Computed values

compound, symmetry, method, result
Ba2NiBiN, P4/mmm, r2SCAN+rVV10, "ħω_p (intraband, unscreened) 3.95 eV; lowest bare plasma energy over all polarisations 0.82 eV; lowest bulk plasmon energy 9.36 eV; interband transition threshold 0.99 eV; solar-weighted absorptance of an optically thick sample 55 %; luminous transmittance of a 10 nm thick film 49 %"
CsNdHgTe3 (cesium neodymium mercury telluride), "Cmcm, orthorhombic", r2SCAN+rVV10, atomic volume 38 Å3/atom
LiIrCl6 (lithium iridium chloride), "C2, monoclinic", HSE, calculated electronic band gap 0.8 eV
KLa2OsO6 (potassium lanthanum osmium oxide), "P21/c, monoclinic", r²SCAN, E(VB) − E(VB−1) in the spin channel of the valence-band maximum 0.00 eV
Co5Ni, Cmmm, r²SCAN, interband ε_2 at 0.5 eV 69; interband ε_2 at 0.75 eV 44; interband ε_2 at 1 eV 30; interband ε_2 at 1.25 eV 25; interband ε_2 at 1.5 eV 21; interband ε_2 at 2 eV 18
LiH2SI, Pmma, r2SCAN+rVV10, CBM effective mass 0.50 m_0
SmDy2YN4 (samarium dysprosium yttrium nitride), "P2/m, monoclinic", r²SCAN, valence-band separation E_v1 − E_v2 0.00 eV
Br4 Cd1 I1 In1, "C2/m, monoclinic", r2SCAN+rVV10, E_form -0.8 eV/atom